Computed values

Within MACE-MPA-0 (machine-learned potential), Li3Tl2Br5 in C2/m (+0.5% biaxial strain in the (001) plane) is found to have an energy relative to the unstrained cell of 0.154 meV/atom and a mean in-plane stress, positive in tension of 0.168 GPa.

Sr₂TeBr₂ in R-3m (+0.75% [0001] uniaxial strain) was studied in DFT-LDA, where its energy relative to the unstrained cell equals 0.064 meV/atom and its uniaxial stress, positive in tension equals 0.125 GPa.

Within GGA-PBEsol, ordered In₀.₇₅Al₀.₂₅P₀.₇₅Sb₀.₂₅ in Pmm2 (+3% (100) biaxial strain, out-of-plane dimension fixed) is found to have an energy relative to the unstrained cell of 20.59 meV/atom and a mean in-plane stress, positive in tension of 3.940 GPa.

hexagonal indium(III) nitride ((10-10)-plane biaxial strain: -4.5%) was studied in r²SCAN, where its energy relative to the unstrained cell equals 45.81 meV/atom and its mean in-plane stress, positive in tension equals -10.26 GPa.

PbAt₂ in P6₃mc (+1.2% [11-20] uniaxial strain) was studied in r²SCAN+rVV10, where its energy relative to the unstrained cell equals 0.381 meV/atom and its uniaxial stress, positive in tension equals 0.228 GPa.

Within r²SCAN, zinc-blende SiGe in F-43m (+1.5% uniaxial strain along [110]) is found to have an energy relative to the unstrained cell of 2.315 meV/atom and a uniaxial stress, positive in tension of 2.299 GPa.

Within r²SCAN, VFeF₆ in R-3 ((0001)-plane biaxial strain: -1%) (remark: doubtful: the reference from which the result counts may be unsound) is found to have an energy relative to the unstrained cell of -27.65 meV/atom.

Be2PN3 in Cmc21 (+1.5% uniaxial strain along [001]) was studied in GGA-PBEsol, where its energy relative to the unstrained cell equals 2.908 meV/atom and its uniaxial stress, positive in tension equals 7.910 GPa.